Calculated properties

1. 5-layer stack of H-MoTe2 in AbA CaC BcB CaC AbA stacking, site order: bottom to top, uppercase = anion: r2SCAN+rVV10 (remark: not checked against measurements) conduction band edge at a fraction 0.60 of the path from Γ to K with respect to the vacuum level above the slab -4.051 eV, fraction of the CBM probability density in layer 1 from the bottom 5 %, fraction of the CBM probability density in layer 2 from the bottom 23 %, fraction of the CBM probability density in layer 3 from the bottom 44 %, fraction of the CBM probability density in layer 4 from the bottom 23 %, fraction of the CBM probability density in layer 5 from the bottom 5 %